Calculated properties

CdCu2GeTeS3 (Cm) by r2SCAN+rVV10 → D_calc 5.18 g/cc, energy relative to competing phases 40 meV per atom, cohesive energy E_c 3.57 eV per atom
Ga2MgSiN4 (Pmn2_1) by DFT (PBEsol) → D_calc 4.68 g/cc, energy relative to competing phases 7 meV per atom
TlPt8Ba3 (R3m) by DFT (PBEsol) → D_calc 15.09 g/cc, energy relative to competing phases -13 meV per atom, DOS at the Fermi level 0.30 per eV per atom
rock-salt LuTe (Fm-3m) by r2SCAN+rVV10 → D_calc 9.26 g/cc, cohesive energy E_c 4.78 eV per atom, DOS at the Fermi level 0.535 per eV per atom
Be2ZnS3 (Fdd2) by DFT (r2SCAN) → D_calc 3.10 g/cc, energy relative to competing phases 18 meV per atom, cohesive energy E_c 4.10 eV per atom
GaLaTe2 (Cmcm) by r2SCAN+rVV10 → D_calc 5.87 g/cc, energy relative to competing phases 50 meV per atom, cohesive energy E_c 4.30 eV per atom, DOS at the Fermi level 0.08 per eV per atom
MoDyO4Br (P-1) by hybrid DFT (HSE06) → D_calc 5.33 g/cc, energy relative to competing phases -8 meV per atom
AlZnAsS (R3m) by r2SCAN+rVV10 → D_calc 3.93 g/cc, energy relative to competing phases 2 meV per atom, cohesive energy E_c 3.67 eV per atom
1T''-NbTe2 by vdW-DF-cx → D_calc 7.55 g/cc, energy relative to competing phases -45 meV per atom, DOS at the Fermi level 0.39 per eV per atom [lab value: density 7.6 g/cm³]
Al5Ni2Nd (Immm) by DFT (r2SCAN) → D_calc 4.95 g/cc, energy relative to competing phases -15 meV per atom, DOS at the Fermi level 0.31 per eV per atom
RhGe15Te8Se8 (P1) by DFT (r2SCAN) → D_calc 5.81 g/cc, energy relative to competing phases 120 meV per atom, cohesive energy E_c 3.27 eV per atom
BiSb2Te3 (P-3m1) by rev-vdW-DF2 → D_calc 6.98 g/cc, energy relative to competing phases 42 meV per atom, DOS at the Fermi level 0.03 per eV per atom